DFT results

Calculations on Hf₂Mn₃Al in R-3m with DFT-r2SCAN yield a magnetic moment per atom of 0.0 μB/atom.

With r2SCAN+U, we obtain for Sr₃NiGe₂O₈ in P-3m1 a magnetic moment per atom of 0.0 μB/atom.

With DFT-r2SCAN, we obtain for HfZr₂CoRh₂Al₃ in Amm2 a magnetic moment per atom of 0.0 μB/atom.

Calculations on Ti3V3Pt2 in R32 with DFT-r2SCAN yield a magnetic moment per atom of 0.0 μB/atom.

Calculations on V₃WFe₂ in Cmmm with DFT-r2SCAN yield a magnetic moment per atom of 0.3 μB/atom.

Calculations on Tl2CrS3 in C2/c with r2SCAN+rVV10 yield a magnetic moment per atom of 0.0 μB/atom.

Calculations on ordered WMnFeGa₀.₅Al₀.₅ in P-4m2 with DFT-r2SCAN yield a magnetic moment per atom of 0.0 μB/atom.

With r2SCAN+rVV10, we obtain for HfNb2Te4Se2 in P3m1 a magnetic moment per atom of 0.2 μB/atom.

Calculations on FrVTe2 in C2/c with r2SCAN+rVV10 yield a magnetic moment per atom of 0.5 μB/atom.

Calculations on Sr₂U₂O₇ in Imma with r2SCAN+U yield a magnetic moment per atom of 0.0 μB/atom.

With r2SCAN+U+rVV10, we obtain for KCuFe₂Cl₈ in P-3 a magnetic moment per atom of 0.0 μB/atom.

Calculations on Na₂InTiS₄ in P2/m with DFT-r2SCAN yield a magnetic moment per atom of 0.0 μB/atom.

Calculations on NbCrP in Pnma with DFT-r2SCAN yield a magnetic moment per atom of 0.6 μB/atom.

Calculations on Zr₂MnNi₂ in Immm with DFT-r2SCAN yield a magnetic moment per atom of 0.0 μB/atom.

With r2SCAN+U, we obtain for NaCoRuCl6 in C2 a magnetic moment per atom of 0.0 μB/atom.

Calculations on K₂Hg₂F₇ in Cmmm with DFT-r2SCAN yield a magnetic moment per atom of 0.1 μB/atom.

Calculations on C₁₆H₁₀CoN₁₂ in C2/m with r2SCAN+rVV10 yield a magnetic moment per atom of 0.0 μB/atom.

Calculations on nickel thiocyanate in C2/m with r2SCAN+rVV10 yield a magnetic moment per atom of 0.0 μB/atom.

With DFT-r2SCAN, we obtain for TlCuMnTeSe₂ in P2₁/m a magnetic moment per atom of 0.5 μB/atom.

With DFT-r2SCAN, we obtain for MnIr₅ in Amm2 a magnetic moment per atom of 0.0 μB/atom.

With r2SCAN+U, we obtain for NpPu₄O₁₀ in I4/m a magnetic moment per atom of 1.3 μB/atom.

Calculations on Ag₂Co₂US₆ in C2/m with DFT-r2SCAN yield a magnetic moment per atom of 0.2 μB/atom.

With DFT-r2SCAN, we obtain for K₂Cu₅(OH)₄Cl₈·2H₂O in Pc a magnetic moment per atom of 0.0 μB/atom.

With DFT-r2SCAN, we obtain for V₁₂Ni in R-3m a magnetic moment per atom of 0.1 μB/atom.

With DFT-r2SCAN, we obtain for MnCu₁₄Ge in Amm2 a magnetic moment per atom of 0.0 μB/atom.

Calculations on CaAg₂US₄ in Cm with DFT-r2SCAN yield a magnetic moment per atom of 0.2 μB/atom.

With DFT-r2SCAN, we obtain for RbNa₂HgF₈ in P-1 a magnetic moment per atom of 0.0 μB/atom.

With r2SCAN+rVV10, we obtain for Na2CeBiSe4 in P2/m a magnetic moment per atom of 0.1 μB/atom.

With DFT-r2SCAN, we obtain for BaLa₃In₂ in Pm a magnetic moment per atom of 0.2 μB/atom.

Calculations on KCoScCl₆ in C2 with r2SCAN+U+rVV10 yield a magnetic moment per atom of 0.3 μB/atom.

With r2SCAN+U, we obtain for Ca₂NiAsO₆ in P2₁/m a magnetic moment per atom of 0.0 μB/atom.

Calculations on Ag₂Sc₂PaS₆ in C2/m with DFT-r2SCAN yield a magnetic moment per atom of 0.0 μB/atom.